single rhodium adatom on Rh(111) under a 3% biaxial compressive strain; r²SCAN+rVV10 (remark: this method missed its lab check on metal adatoms; the program warned about an electronic state; the slab's magnetism may be an artefact); E$_{b}$ of the adatom relative to the free atom (negative = bound): -4.167 eV
TiO$_{2}$ (anatase, 8 f.u.) with In on 1 of the Ti sites and 1 Li in interstitial positions, lowest arrangement found, stress-free, space group Cm, the ideal anatase cell's axes a ≤ b; r²SCAN+rVV10 (remark: this method missed its lab check; the cell is polar, so this may be a frozen ferroelectric's response); soft-mode wavenumber along a: 124 1/cm; frequency of the b-polarised soft phonon: 52 1/cm; soft TO mode frequency for E ∥ c: 124 1/cm; relative contribution of the soft mode to the lattice dielectric constant along a: 0.21; soft-mode dielectric strength normalised to the sum over all polar phonons (E ∥ b): 0.28; soft-mode share of the c-axis lattice permittivity: 0.16
reduced-density amorphous InGaZnO$_{4}$ (ρ = 5.24 g cm⁻³), Ga atom (bonded to 4 O; 3.10 Å from the defect) at an O vacancy (charge +2; the missing O was bonded to 2 Ga and 1 Zn; nearest metals Zn at 2.8 Å, Ga at 3.0 Å, Ga at 3.1 Å, Ga at 3.1 Å and Zn at 3.1 Å); DFT (r2SCAN) (remark: such values missed their lab check; a learned potential made the glass; includes a lasting rearrangement of the glass; the sign means little, as η is near 1); C_Q (e²qQ/h) of ⁷¹Ga: 14.1 MHz; quadrupolar asymmetry: 0.95
4H-SiC [P6$_{3}$mc, #186], W substituting for Si, 4H polytype, charge +1, spin 1/2, on the quasi-cubic site of Si, about Cs symmetry, nucleus: Si with 4 C at 1.87 to 1.90 Å, 3.14 Å from the atom with the most spin, mean of 2 alike; PBEsol on HSE06 geometries (remark: the isotropic part lacks core polarization); Fermi-contact hyperfine coupling a for silicon-29: -19.3 MHz; b(²⁹Si) (A∥ = a + 2b): -1.42 MHz